Simulation summary

* MgPb₃O₄ (I4mm), biaxially strained by +2.25% in the (001) plane: GGA-PBE effective mass of electrons 0.46 mₑ